Calculations on gaseous CF3 (name: trifluoromethyl radical) with PBE0-D3(BJ)//ωB97X-D3(BJ) (remark: not checked against measurements) yield an ionization energy without geometry relaxation of 11.20 eV, an electron affinity at the fixed neutral geometry of 0.34 eV and a VDE (anion) of 2.81 eV.
With r2SCAN-D4//ωB97X-D3(BJ), we obtain for gaseous AlH(nPr) (name: hydrido(propyl)aluminium) (remark: not checked against measurements) an ionization energy without geometry relaxation of 7.24 eV, an electron affinity at the fixed neutral geometry of 0.45 eV, an EA_ad of 0.86 eV and a VDE (anion) of 1.11 eV.
With B2GP-PLYP-D3(BJ)//ωB97X-D3(BJ), we obtain for gaseous MoCl5(NH2) (name: amidopentachloromolybdenum) (remark: not checked against measurements) an ionization energy without geometry relaxation of 10.40 eV and an electron affinity at the fixed neutral geometry of 3.62 eV.
With B2GP-PLYP-D3(BJ)//ωB97X-D3(BJ), we obtain for gaseous GeF4(SMe2) (name: (dimethyl sulfide)tetrafluorogermanium) (remark: not checked against measurements) an ionization energy without geometry relaxation of 10.57 eV, an adiabatic ionization energy (AIE) with the cation as a loose complex of fragments of 8.79 eV, an AEA to a weakly bound anionic complex of fragments of 1.25 eV and a VDE of the anion (dissociated into weakly bound fragments) of 3.97 eV.
Calculations on gaseous CHFCl2 (name: dichlorofluoromethane) with CCSD(T)//ωB97X-D3(BJ) yield an ionization energy without geometry relaxation of 11.90 eV and an adiabatic ionization energy of 11.38 eV.
With ωB97M-V//ωB97X-D3(BJ), we obtain for gaseous NHSiMe3 (name: trimethylsilylaminyl radical) (remark: not checked against measurements) an ionization energy without geometry relaxation of 9.66 eV, an adiabatic ionization energy (rearranged cation) of 5.59 eV, an electron affinity at the fixed neutral geometry of 1.34 eV and a VDE (anion) of 2.17 eV.
Calculations on gaseous TiCp(OH)2 (name: (cyclopentadienyl)dihydroxotitanium) with ωB97M-V//ωB97X-D3(BJ) (remark: not checked against measurements) yield an ionization energy without geometry relaxation of 7.02 eV and an adiabatic ionization energy of 6.86 eV.
With r2SCAN-D4//ωB97X-D3(BJ), we obtain for gaseous Ni(EtCp)H (name: (ethylcyclopentadienyl)hydridonickel) (remark: not checked against measurements) an ionization energy without geometry relaxation of 7.71 eV, an adiabatic ionization energy of 7.32 eV and a VDE (anion) of 1.42 eV.
With B2GP-PLYP-D3(BJ)//ωB97X-D3(BJ), we obtain for gaseous N2O (name: nitrous oxide) an ionization energy without geometry relaxation of 13.10 eV and an adiabatic ionization energy of 13.03 eV.
Calculations on gaseous Ru(PhEt)(cod) (name: (1,5-cyclooctadiene)(ethylbenzene)ruthenium) with ωB97M-V//ωB97X-D3(BJ) (remark: not checked against measurements) yield an ionization energy without geometry relaxation of 6.63 eV and an adiabatic ionization energy of 5.98 eV.
With B2GP-PLYP-D3(BJ)//ωB97X-D3(BJ), we obtain for gaseous MnMe(CO)3 (name: tricarbonyl(methyl)manganese) (remark: not checked against measurements; a ground state's spin is unsure) an ionization energy without geometry relaxation of 9.13 eV and an adiabatic ionization energy of 7.46 eV.
Calculations on gaseous MoEtCl3 (name: trichloro(ethyl)molybdenum) with ωB97M-V//ωB97X-D3(BJ) (remark: not checked against measurements) yield an ionization energy without geometry relaxation of 8.57 eV, an adiabatic ionization energy (rearranged cation) of 8.23 eV, an electron affinity at the fixed neutral geometry of 1.61 eV, an EA_ad of 2.40 eV and a VDE (anion) of 3.06 eV.
With r2SCAN-D4//ωB97X-D3(BJ), we obtain for gaseous CFI2 (name: fluorodiiodomethyl radical) (remark: not checked against measurements) an ionization energy without geometry relaxation of 8.16 eV, an electron affinity at the fixed neutral geometry of 0.98 eV, an EA_ad of 2.47 eV and a VDE (anion) of 3.18 eV.
Calculations on gaseous WF4(NH2) (name: amidotetrafluorotungsten) with B2GP-PLYP-D3(BJ)//ωB97X-D3(BJ) (remark: not checked against measurements) yield an ionization energy without geometry relaxation of 8.80 eV, an adiabatic ionization energy of 8.43 eV, an electron affinity at the fixed neutral geometry of 0.88 eV, an EA_ad of 1.45 eV and a VDE (anion) of 2.12 eV.
With r2SCAN-D4//ωB97X-D3(BJ), we obtain for gaseous S2F10 (name: disulfur decafluoride) (remark: this method's mean absolute error is over its lab check's limit) an ionization energy without geometry relaxation of 12.71 eV and an EA_ad of 3.46 eV.
Calculations on gaseous P(tBu) (name: (tert-butyl)phosphorus) with CCSD(T)//ωB97X-D3(BJ) (remark: not checked against measurements) yield an ionization energy without geometry relaxation of 8.73 eV, an adiabatic ionization energy (rearranged cation) of 7.35 eV, an electron affinity at the fixed neutral geometry of 0.74 eV, an EA_ad of 0.85 eV and a VDE (anion) of 0.84 eV.
With r2SCAN-D4//ωB97X-D3(BJ), we obtain for gaseous SnCl3(OMe) (name: trichloro(methoxo)tin) (remark: not checked against measurements) an ionization energy without geometry relaxation of 10.45 eV, an adiabatic ionization energy of 9.74 eV, an electron affinity at the fixed neutral geometry of 0.98 eV, an EA_ad of 2.37 eV and a VDE (anion) of 3.40 eV.
With r2SCAN-D4//ωB97X-D3(BJ), we obtain for gaseous Hf(EtCp) (name: (ethylcyclopentadienyl)hafnium) (remark: not checked against measurements) an ionization energy without geometry relaxation of 5.81 eV and an electron affinity at the fixed neutral geometry of 0.39 eV.
Calculations on gaseous InCl(OH2) (name: aquachloroindium) with ωB97M-V//ωB97X-D3(BJ) (remark: not checked against measurements) yield an ionization energy without geometry relaxation of 9.15 eV, an adiabatic ionization energy of 8.57 eV, an electron affinity at the fixed neutral geometry of 0.07 eV, an AEA to a weakly bound anionic complex of fragments of 0.48 eV and a VDE of the anion (dissociated into weakly bound fragments) of 0.94 eV.
Calculations on gaseous Sn(OMe) (name: methoxotin) with PBE0-D3(BJ)//ωB97X-D3(BJ) (remark: not checked against measurements) yield an ionization energy without geometry relaxation of 6.76 eV, an adiabatic ionization energy of 6.45 eV, an electron affinity at the fixed neutral geometry of 0.84 eV, an EA_ad of 1.00 eV and a VDE (anion) of 1.07 eV.
With r2SCAN-D4//ωB97X-D3(BJ), we obtain for gaseous PtOBr (name: bromooxoplatinum) (remark: not checked against measurements; a ground state's spin is unsure) an ionization energy without geometry relaxation of 10.10 eV, an adiabatic ionization energy of 10.08 eV, an electron affinity at the fixed neutral geometry of 2.76 eV and an EA_ad of 3.38 eV.
With CCSD(T)//ωB97X-D3(BJ), we obtain for gaseous WO2Br (name: bromodioxotungsten) (remark: not checked against measurements) an ionization energy without geometry relaxation of 9.75 eV, an adiabatic ionization energy of 9.28 eV, an electron affinity at the fixed neutral geometry of 2.40 eV, an EA_ad of 2.62 eV and a VDE (anion) of 2.66 eV.
With B2GP-PLYP-D3(BJ)//ωB97X-D3(BJ), we obtain for gaseous S3 (name: trisulfur) (remark: spin-contaminated) an ionization energy without geometry relaxation of 9.93 eV.
With r2SCAN-D4//ωB97X-D3(BJ), we obtain for gaseous Ru(EtCp)Et (name: ethyl(ethylcyclopentadienyl)ruthenium) (remark: not checked against measurements) an ionization energy without geometry relaxation of 6.57 eV, an adiabatic ionization energy of 6.26 eV, an electron affinity at the fixed neutral geometry of 0.22 eV, an EA_ad of 0.49 eV and a VDE (anion) of 0.65 eV.